First-principles data

Within DFT (PBEsol), tetragonal Ti2IrCo2NiAl2 (space group P-4m2) is found to have a volume of 13 Å³/atom.
Within r2SCAN meta-GGA, Cr2Pd2Ag3Au (space group Fmmm) is found to have an energy of formation of 0.0 eV/atom.
A film, in (101) orientation, of La2PdGa10 (~13 Å thick, indexed on the ordered crystal's axes, outermost Ga replaced by Al) was studied in HSE06 hybrid DFT, where its calculated band gap equals 0.0 eV.
Within PET-MAD-S 1.6 (machine-learned potential), rhombohedral HfSnS2 (space group R-3m) is found to have a bulk modulus of 52 GPa.
A neutral H interstitial in Nb10Ga3Sn3 (space group P1) (32-atom cell) was studied in r2SCAN meta-GGA, where its density of states within about 0.4 eV of the Fermi level equals 0.566 states/eV per atom.
A (110)-oriented surface of tetragonal Y3Co2Zn (space group P4/mmm) (9.4 Å thin film) was studied in DFT-LDA, where its net moment equals 0.0 μB/atom.
trigonal Ti3WAl2C2 (space group P3m1) was studied in mBEEF, where its density of states within about 0.4 eV of the Fermi level equals 0.373 states/eV per atom.
Within HSE06 hybrid DFT, a neutral Bi-on-Yb antisite in YbBi2O4Br (space group P4/mmm) (32-atom cell) is found to have a density of states within about 0.4 eV of the Fermi level of 0.206 states/eV per atom.